DFT results

[r2SCAN] KPt4Ge4 [I422]: shortest Pt–Ge bond length = 2.49 Å, shortest K–Pt bond length = 3.41 Å
[r2SCAN] Sc3Pd4Si4 [Immm, no. 71]: shortest Pd–Si bond length = 2.41 Å, shortest Sc–Si bond length = 2.83 Å
[r2SCAN] Ba3Si2 [P4_32_12, no. 96]: shortest Si–Si distance = 2.45 Å, shortest Ba–Si bond length = 3.36 Å
[r2SCAN] K3Ba2CeO6 [C2/m, no. 12]: shortest Ce–O bond length = 2.26 Å, shortest Ba–O bond length = 2.65 Å, shortest K–O bond length = 2.73 Å
[r2SCAN] Ti2CuZn [Fm-3m]: shortest Ti–Cu bond length = 2.69 Å, shortest Ti–Zn bond length = 2.69 Å
[r2SCAN+rVV10] AgHf4Te8 [F-43m, no. 216]: shortest Ag–Te bond length = 2.68 Å, shortest Hf–Te bond length = 2.88 Å
[r2SCAN] Tm2Mn12P7 [P-6, no. 174]: shortest Mn–P bond length = 2.30 Å, shortest Tm–P bond length = 2.84 Å
[r2SCAN+rVV10] C14H10BrN3O3 [P1, no. 1]: shortest H–N bond length = 1.03 Å, shortest C–H bond length = 1.08 Å, shortest C–O bond length = 1.23 Å, shortest O–N bond length = 1.23 Å, shortest C–N bond length = 1.29 Å, shortest C–C distance = 1.38 Å
[r2SCAN] zirconium monoboride (ZrB) [R-3m, no. 166]: shortest B–B distance = 1.84 Å, shortest Zr–B bond length = 2.52 Å
[r2SCAN] CaEu2SbO6 [P2_1/c, no. 14]: shortest Sb–O bond length = 1.98 Å, shortest Ca–O bond length = 2.28 Å, shortest Eu–O bond length = 2.37 Å
[r2SCAN+rVV10] SrMo6Te6 [P-6]: shortest Mo–Mo distance = 2.62 Å, shortest Mo–Te bond length = 2.81 Å, shortest Sr–Te bond length = 3.40 Å
[r2SCAN] VCrCoIr [Pmmm, no. 47]: shortest Cr–Co bond length = 2.55 Å, shortest V–Ir bond length = 2.55 Å
[r2SCAN] CaAu7 [Fm-3m, no. 225]: shortest Au–Au distance = 2.96 Å, shortest Ca–Au bond length = 2.96 Å
[r2SCAN] LaY3Mg [C2/m, no. 12]: shortest Y–Mg bond length = 3.27 Å, shortest La–Mg bond length = 3.44 Å, shortest Y–Y distance = 3.56 Å
[r2SCAN] Zr6NiBi2 [P-62m, no. 189]: shortest Zr–Ni bond length = 2.62 Å, shortest Zr–Bi bond length = 3.05 Å
[r2SCAN] Mn2Au8Al [C2/m, no. 12]: shortest Au–Al bond length = 2.76 Å, shortest Mn–Au bond length = 2.78 Å
[r2SCAN+U+rVV10] K2GaTiCl6 [P-1, no. 2]: shortest Ti–Cl bond length = 2.41 Å, shortest Ga–Cl bond length = 2.86 Å, shortest K–Cl bond length = 3.14 Å
[r2SCAN+rVV10] Tl3Mn2USe6 [C2/m, no. 12]: shortest Mn–Se bond length = 2.72 Å, shortest U–Se bond length = 2.76 Å, shortest Tl–Se bond length = 3.23 Å
[r2SCAN] ZrTiAg4 [P4/mmm, no. 123]: shortest Ag–Ag distance = 2.84 Å, shortest Ti–Ag bond length = 2.85 Å, shortest Zr–Ag bond length = 2.94 Å
[r2SCAN+U] Na2MnFeO4 [P2/m]: shortest Mn–O bond length = 1.92 Å, shortest Fe–O bond length = 1.98 Å, shortest Na–O bond length = 2.32 Å
[r2SCAN] LaRhTe [P6_3/mmc, no. 194]: shortest Rh–Te bond length = 2.61 Å, shortest La–Rh bond length = 3.34 Å
[r2SCAN] Sr2Ru2GeSi [P4mm, no. 99]: shortest Ru–Si bond length = 2.40 Å, shortest Ru–Ge bond length = 2.48 Å, shortest Sr–Ru bond length = 3.15 Å
[r2SCAN] MnZnGa [Cmcm, no. 63]: shortest Mn–Ga bond length = 2.65 Å, shortest Mn–Zn bond length = 2.69 Å
[r2SCAN+rVV10] cubic CaAuBi: shortest Au–Bi bond length = 2.97 Å, shortest Ca–Au bond length = 2.97 Å